When a single Br atom on free-standing single-layer 1H-MoS2 with a monovacancy in the upper S plane (as landed from underneath) is calculated with RPBE-D3(0) on r2SCAN+rVV10 geometries, the total spin magnetic moment is 1 Bohr magnetons.
When the recoil ejection of GaCl from the surface of bare amorphous InGaZnO4 plus 7.7 HCl/nm² (kick along the outward normal to the group GaCl as a whole with ligands that it shared with its neighbours, which has 3 Ga-O, 1 Ga-Cl and 1 Cl-Zn bonds to the surface and whose Ga lies 4.11 Å below the highest atom, 1.16 nm² cell at 0 K, one trajectory after a recoil of 12.54 eV, the departing fragment being the kicked atoms with any ligands that hung on them, less any that have broken away) is calculated with r2SCAN molecular dynamics (remark: may be off, as the trajectory didn't conserve energy well; a learned potential made the glass), the inward force on the departing fragment at 111.8 fs is 0.39 eV/Å, the inward force on the departing fragment at 137.9 fs is 2.14 eV/Å, the inward force on the departing fragment at 172.87 fs is -0.09 eV/Å, the inward force on the departing fragment at 219.51 fs is -0.83 eV/Å, the inward force on the departing fragment at 272.73 fs is -1.14 eV/Å and the inward force on the departing fragment at 328.76 fs is -3.21 eV/Å.
We ran PBEsol on HSE06 geometries on a pair made of Li on the Ga site and Al on the Ga site (Li_Ga–Al_Ga) in monoclinic gallium(III) oxide (charge 0, spin 1, on the Ga site with 4 O at a mean 1.84 Å and the Ga site with 6 O at a mean 2.00 Å, about C1 symmetry, nucleus: Al with 6 O at 1.88 to 1.99 Å, part of the defect, 3.65 Å from the atom with the most spin) (remark: the isotropic part lacks core polarization) and found that its isotropic hyperfine parameter a for ²⁷Al is -8.82 MHz and its axial part b of the aluminum-27 hyperfine interaction (A∥ = A_iso + 2b) is 0.40 MHz.
We ran DD-PBE0 on HSE06 geometries on a pair made of Mn on the Ga site and Li on the Ga site (Mn_Ga–Li_Ga) in GaN (gallium(III) nitride) (charge -2, spin 2, about Cs symmetry, nucleus: Mn with 4 N at 1.85 to 2.04 Å, part of the defect and with the most spin) and found that its Voronoi atomic spin population ρ is 3.807 electrons.
We ran rev-vdW-DF2 on the reaction Al(MeCp)Cl* → Al(MeCp)* + Cl* on Al-terminated D023-ZrAl3(110) and found that its transition-state Al–Cl bond length for the bond being broken is 3.25 Å, its TS imaginary mode frequency with a frozen slab (absolute value) is 42 1/cm, its Q_ads^TS (Bader, net) is -0.86 e and its change in forward activation energy on including zero-point energy is -0.01 eV.
When K on the Sc site (K_Sc) in Al7ScN8 (Cm) (ordered alloy) is calculated with DD-RSH-CAM, the maximum stable charge state is 2 e and the lower limit of the stable charge states is -2 e.
We ran PBE0-D3(BJ)/SMD//B3LYP-D4 with 12 explicit outer waters on the reaction of aqueous Au(C3H4N2)(OH) with C3H3N2⁻ to form Au(C3H3N2)2⁻ and H2O (ligand, in any protonation state: pyrazole) (remark: the same calculation in ωB97M-V/SMD missed its lab check; the method's mean absolute error on like measurements is 3.3 log units) and found that its base-10 logarithm of the binding constant K at 25 °C is 11.4.
We ran HSE06 band edges on the r2SCAN+rVV10 line-up on a short-circuited TiN(111)/Hf0.5Zr0.5O2(001)/TiN(111) capacitor with a polar Pca2_1 film and N-terminated electrodes (8 cation planes thick, ordered alloy, rock-salt TiN strained to fit the film, abrupt single-domain model, polarization counted from cubic fluorite, with 1 O added for each outermost cation at its top interface, polarized toward the top interface) (remark: this method missed its lab check; an electrode reconstructed) and found that its n-type Schottky barrier with polarisation pointing away from the interface is 2.55 eV, its Φn (P pointing toward the interface) is 2.68 eV, its Φp (P pointing away from the interface) is 3.22 eV and its p-type Schottky barrier with polarisation pointing towards the interface is 3.09 eV.
When gaseous Ta(CH2SiMe3)Cl4 (name: tetrachloro(trimethylsilylmethyl)tantalum) is calculated with ωB97X-D3(BJ), the Ta partial atomic charge (Hirshfeld) is 0.62 e, the Hirshfeld charge on the trimethylsilylmethyl ligand is -0.06 e, the minimum Hirshfeld charge on a single Cl atom is -0.15 e and the most positive Hirshfeld charge on a single Cl atom is -0.13 e.
We ran RPBE at r2SCAN's lattice on interstitial H next to interstitial H in alpha-quartz GeO2 (P3121) (charge 0, C2 symmetry, local vibrational mode: the highest of 5, mainly a stretch of H-H) and found that its ω_harm is 4413 1/cm.
When clean monoclinic HfO2(-111) substrate after MoOCl4 adsorption (molecular adsorbate, areal density 0.76 nm⁻²) is calculated with r2SCAN+rVV10 (remark: not checked against measurements), the ΔE_ads (negative means binding) is -3.11 eV.
We ran harmonic transition-state theory on optB88-vdW//rev-vdW-DF2 on the dissociation of adsorbed Ni(CH2CHCH2)2 into adsorbed Ni(CH2CHCH2) and CH2CHCH2 on Si-terminated NiSi2(111) with 7.8 preadsorbed Cl atoms per nm² (A = 1.15 nm²) (remark: the same calculation in rev-vdW-DF2 missed its lab check on clean surfaces' barriers; the surface itself rearranges; the layer rearranges into a higher form than its reference, and a lower one may exist; may be too fast, as any rise to the separated fragments isn't counted) and found that its base-10 logarithm of the reaction probability per incident gas molecule at 300 °C, if not blocked by the layer is -8.4.
When aqueous-phase scission of the silicon–oxygen bond in Si(OH)2F-OSiH3 (a molecular model for SiO2) by H3PO4 (4 additional explicit H₂O, etchant at 1 mol L⁻¹, associative reaction path) is calculated with ωB97M-V/SMD//B3LYP-D4 (remark: this method missed its lab check), the Gibbs free energy of the reactant complex relative to the separated reactants at 25 °C is 15.9 kJ/mol, the ΔG‡(TS1) vs. separated reactants (Si–O formation, 25 °C) is 36.7 kJ/mol, the Gibbs free energy of the intermediate (adduct) relative to the separated reactants at 25 °C is 24.5 kJ/mol, the relative Gibbs energy of TS2 (Si-O cleavage and H transfer, 25 °C, separated reactants = 0) is 63.7 kJ/mol and the Gibbs energy ΔG of the post-reactive complex relative to the reactants at infinite separation (25 °C) is 39.7 kJ/mol.
We ran binary-encounter-Bethe (BEB) theory on G0W0 levels//ωB97X-D3(BJ) on gaseous SnH2(OH)2 (name: dihydridodihydroxotin) (remark: not checked against measurements) and found that its electron impact energy at maximum σ_ion is 79 eV.
When Bi on the Sn site (Bi_Sn) in rutile stannic oxide (P42/mnm) (charge 0, spin 1/2, about D2h symmetry, nucleus: O with 2 Sn at 2.05 Å and 1 Bi at 2.18 Å, 2.18 Å from the atom with the most spin, mean of 4 alike) is calculated with HSE06 hybrid DFT, the p-orbital spin population in the atom's PAW sphere is 0.094 electrons.
We ran HSE06 on r2SCAN geometries on a Zn atom (neighbours O at 1.97, 1.98 and 1.99 Å; H at 1.63 Å; nearest metal Zn at 2.85 Å; 1.63 Å from the defect) at an O vacancy holding one H (charge -1; as H on metal; the missing O was bonded to 5 Zn; nearest metals Zn at 1.8 Å, Zn at 1.9 Å, Zn at 2.1 Å, Zn at 2.2 Å and Zn at 2.3 Å) in amorphous In-Zn oxide (In:Zn = 1:2) (remark: such values missed their lab check; a learned potential made the glass; it may ionize in a larger cell; metals trap two of the electrons, and in HSE06 such forms are almost never as stable as charge +1; the sign means little, as η is near 1) and found that its ⁶⁷Zn quadrupole coupling constant (C_Q) is 15.5 MHz and its ηQ is 0.99.